Within PBE0-D3(BJ), the gas-phase reaction GaMe2(NHEt) → GaMe2 + NHEt is found to have a r(Ga-N), leaving ligand, reactant geometry of 1.818 angstrom, a summed Wiberg-Mayer bond order to the departing ligand of 1.03, a relaxed force constant of the breaking bond of 355 N/m, a total Bader charge of the departing ligand in the reactant complex of -0.56 e and an electronic dissociation energy with fragments kept at their geometries in the reactant of 372 kJ mol⁻¹.
the gas-phase reaction GaCl2(NHiPr) → GaCl2 + NHiPr was studied in PBE0-D3(BJ), where its r(Ga-N), leaving ligand, reactant geometry equals 1.780 angstrom, its summed Wiberg-Mayer bond order to the departing ligand equals 1.03, its relaxed force constant of the breaking bond equals 420 N/m, its total Bader charge of the departing ligand in the reactant complex equals -0.47 e and its electronic dissociation energy with fragments kept at their geometries in the reactant equals 344 kJ mol⁻¹.